rev-vdW-DF2 run on tetragonal Mn1 Ta1 Ti2(110) surface (space group P4/mmm, No. 123), 8.4 Å film (remark: doubtful: it includes the strain energy of another functional's geometry) finished: surface energy per unit area = 2.39 J m-2
HSE12s+SOC run on tetragonal C3 Hf2 V1(110) surface (space group I4/mmm, No. 139), 9.0 Å film (remark: doubtful: it includes the strain energy of another functional's geometry) finished: surface energy per unit area = 1.33 J m-2
r2SCAN meta-GGA run on monoclinic Au1 Co1 Hf2(010) surface (space group P2_1/m, No. 11), 6.2 Å film finished: surface energy per unit area = 2.13 J m-2
HSE06 hybrid DFT run on orthorhombic Ba1 Co2 Ga5(100) surface (space group Immm, No. 71), 4.0 Å film (remark: doubtful: it includes the strain energy of another functional's geometry) finished: surface energy per unit area = 1.04 J m-2